Simulation summary

We ran GFN1-xTB (tight binding) on Ge4SnC3 (P3m1, trigonal) (ε_biax = +0.5% in the (0001) plane) and found that its volume is 16.1 Å³/atom.